DFT results

CuTi2N in Cmcm
functional: r2SCAN
shear modulus: 92 GPa
Young's modulus: 237 GPa

ordered Mg0.125Cd0.875O in Cm
functional: HSE06
theoretical band gap with spin-orbit coupling: 1.44 eV
density: 6.21 g/cm³
energy above competing phases: 35 meV/atom

InGa3O6 in P-1, interstitial As
functional: the study of a defect (r2SCAN, against HSE06's band edges)
defect's formation energy in mid-gap, under the growth that favours it: 1.77 eV
interstitial's formation energy in mid-gap, from its element: 1.77 eV

GaY3 in Pm-3m
functional: r2SCAN
elongation of the equilibrium shape: 1
flatness of the equilibrium shape: 1
share of the equilibrium shape on its main form of face: 40 %
mean surface energy of the equilibrium shape: 0.947 J/m²
formation energy of a 5 nm particle: -0.056 eV per atom
sphericity of the equilibrium shape: 0.96